Simulation summary

hydroxylated monoclinic ZrO2(-111), with 4.5 bridging OH per nm², ethanol adsorbed, 1.33 nm² cell
functional: transition-state theory on r2SCAN+rVV10
remark: not checked against measurements; includes a rearrangement of the surface
molecular desorption activation energy from the local Arrhenius slope at 250 °C: 1.31 eV
log10 of the pre-exponential factor for molecular desorption in s⁻¹ at 250 °C: 17.2
log10(k_des/s⁻¹) for molecular desorption at 150 °C: 1.5
log10(k_des/s⁻¹) for molecular desorption at 250 °C: 4.5
log10(k_des/s⁻¹) for molecular desorption at 350 °C: 6.5
log10(k_des/s⁻¹) for molecular desorption at 450 °C: 8.0

interstitial B at the coincidence interface of Al3Sc(111) with O-terminated α-quartz SiO2(0001), one solute atom per 0.87 nm², matched at 3:4 surface cells, rotated by 30°, SiO2 strained by 1.7% and 1.7%
functional: r2SCAN meta-GGA
remark: not checked against measurements; an idealized interface, with no sites tried inside the SiO2; the partner has distorted; a lower structure may exist
lowest segregation energy relative to an interstitial site in bulk Al3Sc (negative = favored): -1.91 eV

the reaction Hacac* → acac* + H* on Mo(111), Hacac: acetylacetone (enol), acac: acetylacetonate
functional: rev-vdW-DF2
remark: not checked against measurements
ΔE_rxn (species adsorbed separately): -1.09 eV

polar orthorhombic (Pca21) Hf0.5Zr0.5O2 with Gd on 12.5% of the cation sites and compensating vacancies on 3.12% of the O sites, (001) film at 0% biaxial strain, one quasi-random Hf14Zr14Gd4O62 cell, single domain, axis 1 the long one and 3 along the polarization as counted from fluorite
functional: DFT (PBEsol)
remark: not checked against measurements
stiffness coefficient C11: 318 GPa
stiffness coefficient C22: 361 GPa
stiffness coefficient C33: 364 GPa
stiffness coefficient C23: 129 GPa
stiffness coefficient C13: 114 GPa
stiffness coefficient C12: 139 GPa

AlH3Br* on γ-TiAl(110) with Al termination
functional: rev-vdW-DF2
remark: a bond is so stretched that an adsorbate may be little more than its pieces; some starts fell apart, so it may be short-lived
Bader charge on the adsorbate (net): -1.78 e
change in work function due to adsorption of one adsorbate per 1.37 nm²: 0.44 eV
harmonic ν_max of the adsorbate: 1330 1/cm

monoclinic (P21/c) ZrO2 with Al on 6.25% of the cation sites, compensating vacancies on 1.56% of the O sites and uncompensated vacancies on 1.56% of the O sites, stress-free, one quasi-random Zr30Al2O62 cell
functional: HSE06 hybrid DFT
remark: not checked against measurements
shortest pseudocubic lattice parameter: 5.145 Å
pseudocubic lattice parameter bpc, with apc ≤ bpc ≤ cpc: 5.161 Å
longest pseudocubic lattice constant: 5.308 Å

amorphous SiO2 with 4.1 OH/nm², reaction AlMe3 → AlC2H6* + CH3* (AlMe3 = trimethylaluminium), 1.45 nm² periodic slab, gas held at 10 Pa
functional: transition-state theory on r2SCAN+rVV10
remark: this method missed its lab check on sticking probabilities; one patch of a glass that a learned potential made; the slab has a lower form; with estimated vibrations
log10(ν / s⁻¹) of the reaction out of the adsorbed state at 250 °C: 12.9
base-10 logarithm of the unimolecular rate constant from the adsorbed state in s⁻¹ at 250 °C: -12.7

molybdenum interstitial in amorphous Ta2O5, charge state +2, ground-state site in each structural model, averaged over models
functional: r2SCAN meta-GGA
remark: this method missed its lab check; a learned potential made the glass
shortest interatomic distance from Mo: 2.08 Å

otherwise Cl-covered Si(001)-2×1, reaction Si2H6(g) → SiH3* + SiH3* (dissociative adsorption) at the two atoms of one dimer (bare Si and bare Si), 2.36 nm² cell
functional: HSE06-D3(BJ)//r2SCAN+rVV10
remark: not checked against measurements
adsorption energy before reaction (negative if bound): -0.84 eV
reaction energy from separated reactants to product: -2.88 eV

amorphous SiBCN with 8% H (modelled as Si28B24N54C8H10), reaction B-N + H2O → B-OH + H-N of one molecule with one B-N bond, at the bond with the lowest transition state found
functional: r2SCAN+rVV10
remark: barely checked against measurements; the glass is a bond-switching model; this glass's gap and easiest reactions may be those of defects; probably about 0.2 eV too low, to judge by coupled cluster on molecules; the attacked bond doesn't fully break; includes the molecule's move from another atom, where it may react more easily
barrier height from the molecule's lowest-energy configuration adjacent to the bond: 0.81 eV

ruthenium metal (Ru) in P6_3/mmc
functional: rev-vdW-DF2
cohesive energy per atom: 7.16 eV/atom
observed: Ru (hcp, P63/mmc): cohesive energy 160 kcal/mol (latent heat of sublimation)

gallium antimonide (GaSb) in F-43m, slip by 1/6[11-2] on the (111) plane, glide set, n = 10×10²⁰ cm⁻³
functional: LDA on r2SCAN geometries
remark: not checked against measurements
unstable stacking-fault energy, relaxed only along the normal: 1127 mJ/m²
GSFE at full slip (normal relaxation only): 38.5 mJ/m²

bixbyite In2O3 in Ia-3, Ag migration by the interstitial mechanism, path: the lowest for long-range travel, charge +1
functional: r2SCAN meta-GGA
remark: not checked against measurements
Em(ΔV/V0 = -1.5%, hydrostatic strain): 1.304 eV
Em(ΔV/V0 = +1.5%, hydrostatic strain): 1.176 eV
activation energy for migration in the most favorable orientation, (001) biaxial strain of -2%: 1.220 eV
activation energy for migration in the most favorable orientation, (001) biaxial strain of +2%: 1.018 eV
diffusion barrier for the most favourable orientation under uniaxial [110] loading, strain -1%: 1.218 eV
diffusion barrier for the most favourable orientation under uniaxial [110] loading, strain +1%: 1.226 eV

single gas-phase pair of neutral Nb and Bi atoms, lowest state found, head-on (180° c.m. scattering), c.m. energies
functional: scalar-relativistic Hartree-Fock
remark: not checked against measurements; lacks spin-orbit coupling, which matters here
r_min at 1 eV: 2.378 Å
r_min at 3 eV: 2.189 Å
r_min at 10 eV: 1.901 Å
r_min at 30 eV: 1.613 Å
r_min at 100 eV: 1.289 Å
r_min at 300 eV: 1.005 Å

ZrO2 (polar orthorhombic, No. 29) doped with Y and Nb on 6.25% and 6.25% of the cation sites respectively, (001) film, +2% epitaxial strain, one Zr28Y2Nb2O64 SQS supercell
functional: r2SCAN+rVV10
effective coordination number of O: 3.2
average bond length of O: 2.149 Å

gaseous As(SiMe3)3
functional: PBE0-D3(BJ)
d(As-Si), centre to ligand: 2.355 Å
intrinsic atomic orbital charge on the central As: -0.40 e
central-atom As charge from Bader charge analysis: -1.49 e